Calculated properties

Q: What does r2SCAN-D4//ωB97X-D3(BJ) give for the process e⁻ + Al(NH2)2 → Al(NH2) + NH2⁻ (dissociative attachment, gas phase) (remark: not checked against measurements)?
A: The thermochemical reaction threshold ΔE(0 K) is 2.25 eV.

Q: What does PBEsol give for the B step (close-packed, with a triangular microfacet) on the N-ended (111) surface of TiN (space group Fm-3m) (unreconstructed, one layer high, from the vicinal (221) surface with terraces 8.6 Å wide, lowest-energy edge termination in PBEsol at midway chemical potentials, whose least coordinated atom is N with 3 neighbours, with 0.67 fewer N atoms per period than the crystal and its terraces would have, for the Ti atom with 4 neighbours within 2.53 Å)?
A: The displacement Δz from the ideal bulk site along the outward normal of the vicinal surface is -0.26 angstrom, the average bond length change relative to bulk is -6.6 % and the centre of gravity of the occupied d states referenced to the Fermi energy is -3.46 eV.

Q: What does harmonic transition-state theory on RPBE//rev-vdW-DF2 give for the reaction Al(N(CH3)2)2(EtCp)* → Al(N(CH3)2)(EtCp)* + N(CH3)2* on Al-terminated RuAl(100)?
A: The decadic logarithm of the forward rate coefficient in s⁻¹ at 200 °C is 6.6, the decadic logarithm of the forward rate coefficient in s⁻¹ at 300 °C is 7.8, the decadic logarithm of the forward rate coefficient in s⁻¹ at 400 °C is 8.7, the log10(k_rev/s⁻¹) at 300 °C, per site at unit coverages is 7.0 and the log10 of the reaction probability per incident gas molecule at 300 °C is -6.0.

Q: What does r2SCAN+rVV10 give for the reaction O-H* + O-TiCl3* → (O)2TiCl2* + HCl (later ligand exchange; following O-H* + TiCl4 → O-TiCl3* + HCl; the grafted Ti is bonded to one O and one OH of the surface) on hydroxylated anatase-phase TiO2 (001), terminal OH site density 4.7 per nm² (slab model with a 1.28 nm² lateral cell)?
A: The zero-point energy correction to the activation energy is -0.15 eV and the zero-point energy correction to the reaction energy to the separated products is -0.15 eV.

Q: What does ωB97M-V/C-PCM//B3LYP-D4 with no outer waters give for the aqueous equilibrium [Pt(H2O)4]²⁺ + NH2OH ⇌ [Pt(NH2OH)(H2O)3]²⁺ + H2O (ligand, in any protonation state: hydroxylamine) (remark: the same calculation in ωB97M-V/SMD missed its lab check)?
A: The base-10 logarithm of the binding constant K at 25 °C is 14.7.

Q: What does r2SCAN+rVV10 give for wurtzite-structure GaN containing 8.33 at.% magnesium and 8.33 at.% silicon relative to total cations (fully relaxed Ga40Mg4Si4N48 supercell, one special quasi-random structure)?
A: The average Born effective charge of Ga perpendicular to the c axis is 2.63 e, the mean Z*_∥(Ga), parallel to c is 2.77 e, the average Born effective charge of Mg perpendicular to the c axis is 1.85 e, the mean Z*_∥(Mg), parallel to c is 1.98 e, the average Born effective charge of Si perpendicular to the c axis is 3.18 e and the mean Z*_∥(Si), parallel to c is 3.19 e.

Q: What does transition-state theory on r2SCAN+rVV10 give for the reaction [C6H6N]* + Mo(C6H6)2 → [C6H6N]Mo(C6H6)* + C6H6 at a full inhibitor layer of aniline (bound by aniline + OH* → C6H6N* + H2O; 4.5 per nm²) on a-Al2O3 (7.2 OH/nm²) (cell footprint 1.11 nm², gas pressure set to 10 Pa) (remark: not checked against measurements; one patch of a glass that a learned potential made; the slab has a lower form; with estimated vibrations)?
A: The −k_B d ln k_des/d(1/T) of the gaseous product at 250 °C is 0.22 eV, the log10 of the pre-exponential factor for product desorption in s⁻¹ at 250 °C is 15.1 and the log10 k in s⁻¹ for the product desorption step at 250 °C is 13.0.

Q: What does HSE06 on r2SCAN geometries give for an O atom (bonded to 1 In and 2 Ga at 1.81 to 2.16 Å) in amorphous In-Ga oxide (In:Ga = 1:5) (defect-free, quenched sample 1) (remark: such values missed their lab check; a learned potential made the glass)?
A: The ¹⁷O quadrupolar coupling constant C_Q is 6.47 MHz.